DFT results

CdZnO2 in P3m1, -1.5% uniaxial deformation along [0001]
functional: PET-OMat-S (machine-learned potential)
energy relative to the unstrained cell: 1.121 meV/atom
uniaxial stress, positive in tension: -1.540 GPa

vacancy-ordered double perovskite Cs2SnI6, (001) biaxial strain, ε = -1.5%
functional: GGA-PBEsol
energy relative to the unstrained cell: 0.754 meV/atom
mean in-plane stress, positive in tension: -0.238 GPa

PtPd2NiSi4 in Pm, +0.75% biaxial strain in the (001) plane
functional: MACE-MPA-0 (machine-learned potential)
energy relative to the unstrained cell: 1.064 meV/atom
mean in-plane stress, positive in tension: 1.586 GPa

cubic InAs in F-43m, (001) biaxial strain, ε = -1.6%
functional: r2SCAN+D3(BJ)
energy relative to the unstrained cell: 3.701 meV/atom
mean in-plane stress, positive in tension: -1.342 GPa

AgAlS2 in P3m1, +2% axial strain along [1-100] at fixed cross-section
functional: PET-MAD-S 1.6 (machine-learned potential)
energy relative to the unstrained cell: 2.776 meV/atom
uniaxial stress, positive in tension: 2.284 GPa

CsK2 in P6_3/mmc, (0001) biaxial strain, ε = -2%
functional: MACE-MPA-0 (machine-learned potential)
energy relative to the unstrained cell: 2.004 meV/atom
mean in-plane stress, positive in tension: -0.183 GPa

GeSiN2O in Cm, +3% uniaxial deformation along [010]
functional: PET-OMAD-S+D3(BJ) (machine-learned potential)
energy relative to the unstrained cell: 7.078 meV/atom
uniaxial stress, positive in tension: 6.228 GPa

InGa3N4 in Cm, (100) biaxial strain, ε = -1.5%
functional: PET-OMAD-S+D3(BJ) (machine-learned potential)
energy relative to the unstrained cell: 6.096 meV/atom
mean in-plane stress, positive in tension: -5.465 GPa

Hf2TiNb2N5 in Immm, +0.75% biaxial strain in the (010) plane
functional: MACE-MPA-0 (machine-learned potential)
energy relative to the unstrained cell: 1.845 meV/atom
mean in-plane stress, positive in tension: 3.485 GPa

Hg2SSe in Cm, (001) biaxial strain, ε = +2.4%
functional: PET-OMAD-S (machine-learned potential)
energy relative to the unstrained cell: 5.695 meV/atom
mean in-plane stress, positive in tension: 1.391 GPa

beta-tridymite SiO2, (11-20) biaxial strain, ε_∥ = -3%, ε_⊥ = 0
functional: BKS (force field)
energy relative to the unstrained cell: 37.80 meV/atom
mean in-plane stress, positive in tension: -12.52 GPa

Mg4PbSiO8 in F-43m, (111) biaxial strain, ε = +3%
functional: MACE-MPA-0 (machine-learned potential)
energy relative to the unstrained cell: 16.86 meV/atom
mean in-plane stress, positive in tension: 7.711 GPa

CoPtSi2 in Pmc2_1, applied [100]–[010] shear of +2.25%
functional: PET-OMat-S (machine-learned potential)
energy relative to the unstrained cell: 2.426 meV/atom
shear stress: 2.580 GPa

Ni3SnPbS2 in R-3m, +1% biaxial strain in the (0001) plane
functional: PET-MAD-S 1.6 (machine-learned potential)
energy relative to the unstrained cell: 0.860 meV/atom
mean in-plane stress, positive in tension: 0.798 GPa

SmCo2Al3 in P6/mmm, +1.5% biaxial strain in the (0001) plane
functional: SevenNet-l3i5 (machine-learned potential)
energy relative to the unstrained cell: 3.861 meV/atom
mean in-plane stress, positive in tension: 2.473 GPa

Sr2NbTiO6 in P4/mmm, (001) biaxial strain, ε = +4.5%
functional: PET-OMAD-S (machine-learned potential)
energy relative to the unstrained cell: 54.27 meV/atom
mean in-plane stress, positive in tension: 14.23 GPa